Computed values

| crystal | space group | system | method | remark | near-Fermi-level density of states (DOS, window half-width ≈ 0.4 eV) [states/eV per atom] |
|---|---|---|---|---|---|
| hexagonal Ta2NbC3 | P-6m2 | O incorporated on the C sublattice (O_{C}) (next to 2 Nb and 3 Ta), sublattice concentration 1/18 | DFT (PBEsol) | - | 0.444 |
| La3In8Pb | Pmmm | - | DFT (r2SCAN) | doubtful | 0.396 |
| hexagonal ZrRe2 | P6_3/mmc | - | DFT (PBEsol) | doubtful: the average over energy may be far from the value at the Fermi level itself, and can even change the other way | 0.927 |
| tetragonal WReO6 | P4/mmm | Nb incorporated on the W sublattice (Nb_{W}), sublattice concentration 1/4 | DFT (PBEsol) | doubtful | 0.154 |
| orthorhombic Ta2SiGe | Imm2 | Bi incorporated on the Si sublattice (Bi_{Si}), sublattice concentration 1/8 | rev-vdW-DF2 | - | 0.446 |
| SiGe5C4 | Cm | - | DFT (PBEsol) | - | 0.202 |
| orthorhombic In3Sb | Pmm2 | - | PBE+SOC | - | 0.429 |
| hexagonal molybdenum mononitride | P6_3/mmc | - | MS2 | - | 0.380 |
| trigonal Ge2SiC | P3m1 | - | DFT (PBE) | - | 0.192 |
| hexagonal Pt2Bi3 | P6_3/mmc | Pb incorporated on the Bi sublattice (Pb_{Bi}) (4-fold site), with 4.17% lead | DFT (PBE) | - | 0.494 |
| Hf2Zr3NbN6 | P2/m | neutral O interstitial, 24-atom cell | DFT (PBEsol) | - | 0.285 |
| orthorhombic La2ScS3 | Immm | - | SCAN | - | 0.527 |